Simulation summary

Hf2MnFe5B2 [P4/mbm] by DFT-r2SCAN -> total DOS at the Fermi energy calculated with SOC 0.50 per eV per atom, binding energy per atom relative to free atoms (SOC included) 5.29 eV per atom
La2AuGe3 [Imm2] by DFT-r2SCAN -> total DOS at the Fermi energy calculated with SOC 0.54 per eV per atom
Au7Zn2Ga2 [C2/m] by DFT-r2SCAN -> total DOS at the Fermi energy calculated with SOC 0.27 per eV per atom
Ag3Al4AuSr2 [#115] by DFT-r2SCAN -> total DOS at the Fermi energy calculated with SOC 0.44 per eV per atom
Mg2NiPtZn2Zr2 [#115] by DFT-r2SCAN -> total DOS at the Fermi energy calculated with SOC 0.45 per eV per atom, binding energy per atom relative to free atoms (SOC included) 3.91 eV per atom
Hf2NbSi2 [#127] by DFT-r2SCAN -> total DOS at the Fermi energy calculated with SOC 0.34 per eV per atom, binding energy per atom relative to free atoms (SOC included) 6.40 eV per atom
PtAsSe [P213] by DFT-r2SCAN -> total DOS at the Fermi energy calculated with SOC 0.54 per eV per atom
GaMgPt [#194] by DFT-r2SCAN -> total DOS at the Fermi energy calculated with SOC 0.30 per eV per atom